Calculated properties

Q: What does r2SCAN give for amorphous Ti55N19Zr14Y12 (remark: a learned potential made the glass; some cells are partly ordered)?
A: The Kubo-Greenwood resistivity at 300 K is 237 μΩ cm.

Q: What does r2SCAN give for Ni-Pt-Al metallic glass (28 at.% Pt and 18 at.% Al, balance Ni) (remark: a learned potential made the glass; some cells are partly ordered)?
A: The Kubo-Greenwood resistivity at 300 K is 93.5 μΩ cm.

Task: estimate the r2SCAN result for Ti7B3 metallic glass (remark: a learned potential made the glass).
Answer: Kubo-Greenwood resistivity at 300 K 214 μΩ cm

Q: What does r2SCAN give for a-Ti-N-Zn (26 at.% N and 12 at.% Zn, balance Ti) (remark: a learned potential made the glass; some cells are partly ordered)?
A: The Kubo-Greenwood resistivity at 300 K is 237 μΩ cm.